fluorinated monoclinic HfO2(001), with 7.6 bridging F per nm², recoil ejection of O from the surface, kick 25° from the outward normal at a random open azimuth to the O atom, which has 2 O-Hf bonds to the surface and lies 0.21 Å below the highest atom, 1.06 nm² cell at 0 K
functional: r²SCAN molecular dynamics
remark: not checked against measurements
residual outward Ek of escaped O (est., E_recoil = 13.11 eV): 0.22 eV
residual outward Ek of escaped O (est., E_recoil = 13.9 eV): 0.90 eV
residual outward Ek of escaped O (est., E_recoil = 15.45 eV): 2.15 eV